Computed values

[r2SCAN+rVV10 with HSE06 band edges] 2H-molybdenum ditelluride (P6_3/mmc, hexagonal), beryllium substitutional on molybdenum (BeMo) (remark: a further charge may be stable): most positive stable charge = 1 e, lowest stable net charge = -2 e
[DD-RSH-CAM] Ga3AlP4 (P-43m), K on Ga's site, an ordered alloy (remark: a further charge may be stable): most positive stable charge = 1 e, lowest stable net charge = -2 e